First-principles data

When a neutral Na vacancy defect (9-fold site) in Na₆GeSe (P-6m2) (24-atom supercell, referenced to the pure elements) is calculated with PBEsol, the defect formation enthalpy ΔHf is 0.8 eV.
We ran PBE on CoNiAs₂ (P-3m1) and found that its lattice parameter a is 3.608 angstrom, its c lattice constant is 5.019 angstrom, its mass density is 7.852 g cm⁻³, its nearest-neighbor distance averaged over all atoms is 2.419 angstrom and its shortest interatomic distance d_min is 2.407 angstrom.
We ran LDA on a substitutional Bi impurity at the Se site in a sheet of Al₂TeSe (substituted fraction x = 1/12) and found that its calculated largest Eg near the Fermi energy is 1.237 eV and its calculated HOMO-LUMO energy gap ΔEHL is 0.175 eV.
We ran PBE on a substitutional Ti impurity at the Sb site (6-fold site) in Sb₂Se₃ (Pnma) (12.5% Ti doping) and found that its calculated largest Eg near the Fermi energy is 0.272 eV and its calculated HOMO-LUMO energy gap ΔEHL is 0.000 eV. In experiments on undoped Sb2Se3 (orthorhombic, Pnma), the band gap is 1.2 eV (0 K, approximate).
We ran PBE on Se substituting for P in Ta2AsP (Imm2) (11.1% Se) (remark: doubtful: the average over energy may be far from the value at the Fermi level itself, and can even change the other way) and found that its density of electronic states g(E) within roughly 0.4 eV on either side of the Fermi level is 0.216 states/eV per atom.
We ran PBEsol on CdHgZn3S5 (R3m) and found that its lattice parameter a is 3.910 angstrom, its c lattice constant is 48.67 angstrom, its mass density is 5.177 g cm⁻³, its nearest-neighbor distance averaged over all atoms is 2.372 angstrom and its shortest interatomic distance d_min is 2.312 angstrom.
We ran MS2 on a two-dimensional crystal of romarchite (SnO) (3-layer) and found that its CBM depth below vacuum is 4.1 eV. When SnO (P4/nmm) is measured, the electron affinity is 3.8 eV (printed film about 4 nm thick, UPS).
When a substitutional Ga impurity at the Zn site (site 1 of 2) in Zn₃V₂O₈ (Cmce) (substituted fraction x = 1/6) is calculated with PBE+U, the total magnetic moment per cell is 1 Bohr magnetons and the largest local magnetic moment (spin contribution) is 0.445 Bohr magnetons.
When a neutral Ti vacancy defect (site 1 of 4) in Hf₃ZrTi₄Si₈ (Pm) (32-atom supercell, referenced to the pure elements) is calculated with r2SCAN (remark: doubtful: it includes the strain energy of another functional's geometry), the defect formation enthalpy ΔHf is 3.4 eV.
We ran r2SCAN on a substitutional O impurity at the C site (site 2 of 2) in ζ-Nb₄C₃ (substituted fraction x = 1/12) (remark: doubtful: the average over energy may be far from the value at the Fermi level itself, and can even change the other way) and found that its density of electronic states g(E) within roughly 0.4 eV on either side of the Fermi level is 0.340 states/eV per atom.
We ran PBEsol on ZrTi₃O₈ (I-42m) and found that its mass density is 4.960 g cm⁻³, its nearest-neighbor distance averaged over all atoms is 1.898 angstrom, its lattice parameter a is 4.844 angstrom, its c lattice constant is 10.35 angstrom, its average distance d_avg from Zr to the 4 nearest atoms is 2.074 angstrom and its average distance d_avg from Ti to the 4 nearest atoms is 1.892 angstrom.
When a (11-20)-oriented film of ThPb (approximately 9 Å thick) is calculated with PBEsol, the lattice parameter a is 5.896 angstrom, the length of lattice vector b is 6.031 angstrom, the nearest-neighbor distance averaged over all atoms is 3.316 angstrom and the separation of the outermost nuclei along the surface normal is 6.814 angstrom.
We ran r2SCAN on the (100) facet of stishovite (SiO₂) (P4₂/mnm) (d_slab = 10.6 Å) and found that its CBM depth below vacuum is 3.4 eV. Experiment gives SiO2 (amorphous) an electron affinity of 0.9 eV (300 K, approximate).
When Bi₂Se₂IBr (Pmn2₁) is calculated with PET-OMAD-S (machine-learned potential), the Debye temperature from elastic constants is 109.6 K.
When Mg₄Ge₂SnSiN₈ (P1) is calculated with optB88-vdW, the calculated energy gap is 2.4 eV.
We ran HSE06 on the Al₂PAs (11-20) surface (R3m) (d_slab = 17.9 Å) and found that its ionization potential (IP) is 5.9 eV.
We ran r2SCAN+rVV10 on Hf₄CN (Cmmm) and found that its calculated energy gap is 0.0 eV.
We ran WC on a substitutional Ge impurity at the Si site (next to 2 Co and 2 Ni) in CoNi₂Si₆ (Immm) (16.7% Ge doping) and found that its density of electronic states g(E) within roughly 0.4 eV on either side of the Fermi level is 0.223 states/eV per atom.
When the ZrMoN₂ (11-20) surface (P-6m2) (d_slab = 9.0 Å) is calculated with MACE-MPA-0 (machine-learned potential), the surface energy γ is 1.2 J/m^2.
When NbV (Cmmm) is calculated with SevenNet-l3i5 (machine-learned potential) (remark: doubtful: it relaxed to a cell whose proportions differ from the given one's by over 8%), the V/N is 16 Å³ per atom.
When a neutral Ge vacancy defect (site 2 of 3) in SnGe₃Si₂N₈ (Pm) (supercell of 28 atoms) is calculated with PBE, the mean radial shift ⟨Δr⟩ of the defect's first neighbours (negative if inward) is 0.103 angstrom and the largest host-atom relaxation distance is 0.212 angstrom.
We ran PBE on FeNiB₂ (Amm2) and found that its magnetic moment is 0.3 μB/atom.
We ran LAK on Sn₂Ge₃Si₇ (P3m1) (remark: doubtful: it includes the strain energy of another functional's geometry) and found that its formation energy from the elements is 0.1 eV per atom.
When the delafossite CuInO₂ (11-20) surface (d_slab = 9.9 Å) is calculated with r2SCANh, the CBM depth below vacuum is 3.7 eV.
When the KScBr₄ (010) surface (Cmmm) (d_slab = 10.6 Å) is calculated with MACE-MPA-0 (machine-learned potential), the surface energy γ is 0.0 J/m^2.
We ran PBE on a substitutional Al impurity at the Ge site (site 1 of 3) in Ge₃Si₃N₈ (Cc) (substituted fraction x = 1/6) and found that its lattice parameter a is 8.110 angstrom, its length of lattice vector b is 13.97 angstrom, its c lattice constant is 5.801 angstrom, its mean distance between the dopant and its 4 nearest neighbours is 1.870 angstrom and its relative change in volume per atom is 0.252 %.
We ran PBE+D3(BJ) on a two-dimensional crystal of VS₂ (P-3m1) (2-layer) and found that its E_vac − EF is 5.5 eV.
When the InGaP₂ (110) surface (Pmn2₁) (d_slab = 7.1 Å) is calculated with PET-OMAD-S (machine-learned potential), the surface energy γ is 1.0 J/m^2.
When NaAg₃C₂O₆ (P-3m1) is calculated with r2SCAN, the mass density is 5.037 g cm⁻³, the nearest-neighbor distance averaged over all atoms is 1.689 angstrom, the lattice parameter a is 5.171 angstrom, the c lattice constant is 6.643 angstrom, the average distance d_avg from Na to the 6 nearest atoms is 2.300 angstrom and the average distance d_avg from Ag to the 6 nearest atoms is 2.548 angstrom.
We ran r2SCAN on zincblende AlN and found that its calculated largest Eg near the Fermi energy is 3.921 eV and its calculated HOMO-LUMO energy gap ΔEHL is 3.921 eV. Experimentally, it has a band gap of 5.34 eV (zincblende).
When the zincblende InBi (110) surface (d_slab = 9.5 Å) is calculated with PBEsol, the CBM depth below vacuum is 3.9 eV.
We ran vdW-DF-C09 on the HfZrN₂ (11-20) surface (P-6m2) (d_slab = 7.9 Å) and found that its E_vac − EF is 3.3 eV.